First-principles data

compound & method & remark & conduction-edge offset (insulator minus the semiconductor) [eV] & valence-edge offset (barrier for holes from the semiconductor into the insulator) [eV] \\
\hline
Ga$_2$O$_3$/single-layer MoTe$_2$ stack & r2SCAN with hybrid band edges & a learned potential made the glass; this method failed its lab check & -0.324 & 3.636 \\